{"formula": "pristine (101) facet of anatase TiO2", "case": "surface Ti atom (bonded to 5 O, and to O of the adsorbate; 0.9 Å below the adsorbate-free surface's top heavy atom; one of 2 alike) beside intact adsorbed acetylacetone (enol), surface coverage 0.86 nm⁻²", "xc": "HSE06 ΔSCF on r2SCAN+rVV10 geometries", "remark": "its calibration, in a metal, may not carry over; less sure, as electrons probably drifted into a level that the hole pulls down; less sure for a transition metal in a compound", "Ti 2p3/2 binding energy (referenced to the vacuum level of the adsorbate-free surface, calibrated to one measured line) [eV]": 463.52}